Q: What does WC give for the B2 SiCo(110) surface (slab thickness = 17.7 Å)?
A: The D(E) averaged from about 0.2 eV below to about 0.2 eV above E_F is 0.712 states/eV per atom, the spin polarisation in the vicinity of the Fermi level is -30.06 % and the maximum atom-resolved spin moment is 0.585 Bohr magnetons.

Q: What does DFT (LDA) give for the IrNi2Au(110) surface (space group Pmmm) (slab thickness = 8.7 Å)?
A: The D(E) averaged from about 0.2 eV below to about 0.2 eV above E_F is 1.718 states/eV per atom, the spin polarisation in the vicinity of the Fermi level is -13.17 % and the maximum atom-resolved spin moment is 0.333 Bohr magnetons.

Q: What does DFT (r2SCAN) give for a (0001)-cut slab of Ru (~13 Å thick, outermost Ru replaced by Pd)?
A: The D(E) averaged from about 0.2 eV below to about 0.2 eV above E_F is 1.007 states/eV per atom.

Task: estimate the PBE+D3(BJ) result for the fcc Au(311) surface (slab thickness = 11.1 Å).
Answer: D(E) averaged from about 0.2 eV below to about 0.2 eV above E_F 0.318 states/eV per atom

Task: estimate the DFT-PBE result for Ta2AsP (space group Imm2).
Answer: D(E) averaged from about 0.2 eV below to about 0.2 eV above E_F 0.137 states/eV per atom, isotropic shear modulus μ (Hill approximation) 107.9 GPa and isotropic Young's modulus in the Voigt–Reuss–Hill (VRH) scheme 272.1 GPa

Q: What does PBE+D4 give for a (11-20)-cut slab of SrLa (~12 Å thick, outermost Sr replaced by Na)?
A: The D(E) averaged from about 0.2 eV below to about 0.2 eV above E_F is 1.573 states/eV per atom.

Task: estimate the DFT (r2SCAN) result for rutile VO2 (space group P42/mnm).
Answer: D(E) averaged from about 0.2 eV below to about 0.2 eV above E_F 0.464 states/eV per atom, spin polarisation in the vicinity of the Fermi level 100 % and maximum atom-resolved spin moment 1.126 Bohr magnetons

Task: estimate the DFT (LDA) result for the CaMnSi(100) surface (space group P4/nmm) (slab thickness = 3.9 Å).
Answer: D(E) averaged from about 0.2 eV below to about 0.2 eV above E_F 0.987 states/eV per atom, spin polarisation in the vicinity of the Fermi level -39.20 % and maximum atom-resolved spin moment 2.892 Bohr magnetons

Task: estimate the DFT (LDA) result for Zr (space group Fm-3m).
Answer: D(E) averaged from about 0.2 eV below to about 0.2 eV above E_F 1.524 states/eV per atom and mean magnitude of the group velocity on the Fermi surface 4.820 10⁵ m/s

Task: estimate the DFT (LDA) result for HfTiN (space group Cmmm).
Answer: D(E) averaged from about 0.2 eV below to about 0.2 eV above E_F 0.459 states/eV per atom

Task: estimate the DFT-PBE result for fluorite-type LuH2 (space group Fm-3m).
Answer: D(E) averaged from about 0.2 eV below to about 0.2 eV above E_F 0.191 states/eV per atom and mean magnitude of the group velocity on the Fermi surface 7.234 10⁵ m/s

Task: estimate the DFT (LDA) result for a sheet of vulcanite CuTe (space group Pmmn) (2 layers).
Answer: D(E) averaged from about 0.2 eV below to about 0.2 eV above E_F 0.371 states/eV per atom

Task: estimate the DFT-PBEsol result for the ZrTiN2(110) surface (space group P4/mmm) (slab thickness = 6.7 Å).
Answer: D(E) averaged from about 0.2 eV below to about 0.2 eV above E_F 0.445 states/eV per atom

Task: estimate the DFT-PBEsol result for the SrCuMnAs2(100) surface (space group I-4m2) (slab thickness = 8.1 Å).
Answer: D(E) averaged from about 0.2 eV below to about 0.2 eV above E_F 0.334 states/eV per atom, spin polarisation in the vicinity of the Fermi level 71.55 % and maximum atom-resolved spin moment 3.610 Bohr magnetons

Task: estimate the DFT-PBE result for B2 NiAl (space group Pm-3m).
Answer: D(E) averaged from about 0.2 eV below to about 0.2 eV above E_F 0.416 states/eV per atom and mean magnitude of the group velocity on the Fermi surface 7.308 10⁵ m/s

Task: estimate the DFT (r2SCAN) result for CoNiAl2 (space group P2_1).
Answer: D(E) averaged from about 0.2 eV below to about 0.2 eV above E_F 0.740 states/eV per atom

Q: What does DFT-PBEsol give for Ni2AuAlSb2 (space group R3m)?
A: The D(E) averaged from about 0.2 eV below to about 0.2 eV above E_F is 0.403 states/eV per atom.

Task: estimate the BLYP result for the Ga(100) surface (space group Cmce) (slab thickness = 9.1 Å) (remark: doubtful).
Answer: D(E) averaged from about 0.2 eV below to about 0.2 eV above E_F 0.410 states/eV per atom

Q: What does DFT-PBE give for the (11-20) surface of Sn2AsI (space group R-3m) (8.5 Å film)?
A: The D(E) averaged from about 0.2 eV below to about 0.2 eV above E_F is 0.147 states/eV per atom.

Task: estimate the DFT (r2SCAN) result for a (110)-cut slab of Cu (~9 Å thick, outermost Cu replaced by Ni) (remark: doubtful).
Answer: D(E) averaged from about 0.2 eV below to about 0.2 eV above E_F 0.847 states/eV per atom

Task: estimate the DFT-PBEsol result for the VWN2(100) surface (space group Imm2) (slab thickness = 5.6 Å).
Answer: D(E) averaged from about 0.2 eV below to about 0.2 eV above E_F 0.682 states/eV per atom

Task: estimate the PBE+D3(BJ) result for the Na2Zn(101) surface (space group I4/mcm) (slab thickness = 9.0 Å) (remark: doubtful).
Answer: D(E) averaged from about 0.2 eV below to about 0.2 eV above E_F 0.541 states/eV per atom

Task: estimate the DFT-PBE result for the Ti3Sn2Sb2(001) surface (space group C2/m) (slab thickness = 10.7 Å).
Answer: D(E) averaged from about 0.2 eV below to about 0.2 eV above E_F 0.887 states/eV per atom

Q: What does DFT-PBE give for the Ag2PdSn(100) surface (space group Pmmn) (slab thickness = 9.2 Å)?
A: The D(E) averaged from about 0.2 eV below to about 0.2 eV above E_F is 0.367 states/eV per atom.

Task: estimate the DFT (r2SCAN) result for the NaTh3(111) surface (space group Pm-3m) (slab thickness = 5.7 Å).
Answer: D(E) averaged from about 0.2 eV below to about 0.2 eV above E_F 1.535 states/eV per atom

Q: What does r²SCAN+rVV10 give for a (100) film of TiSi (about 7 Å thick)?
A: The D(E) averaged from about 0.2 eV below to about 0.2 eV above E_F is 0.594 states/eV per atom.

Task: estimate the DFT (r2SCAN) result for 2H-TaS2 (space group P63/mmc).
Answer: D(E) averaged from about 0.2 eV below to about 0.2 eV above E_F 0.720 states/eV per atom

Task: estimate the DFT-PBEsol result for the Ta2NbGe6(001) surface (space group C222) (slab thickness = 13.6 Å).
Answer: D(E) averaged from about 0.2 eV below to about 0.2 eV above E_F 0.650 states/eV per atom

Task: estimate the DFT-PBE result for a (100)-cut slab of NbMnGe4 (approximately 8 Å in thickness, {001}-oriented with respect to the parent tetragonal axes).
Answer: D(E) averaged from about 0.2 eV below to about 0.2 eV above E_F 0.675 states/eV per atom, spin polarisation in the vicinity of the Fermi level 0.95 % and maximum atom-resolved spin moment 2.261 Bohr magnetons

Task: estimate the DFT (LDA) result for Li2AuP (space group P6_3/mmc).
Answer: D(E) averaged from about 0.2 eV below to about 0.2 eV above E_F 0.076 states/eV per atom

Q: What does DFT-PBEsol give for the AgAl5(100) surface (space group C2/m) (slab thickness = 14.0 Å)?
A: The D(E) averaged from about 0.2 eV below to about 0.2 eV above E_F is 0.393 states/eV per atom.

Task: estimate the DFT (r2SCAN) result for TiGeSi (space group C2/c).
Answer: D(E) averaged from about 0.2 eV below to about 0.2 eV above E_F 0.341 states/eV per atom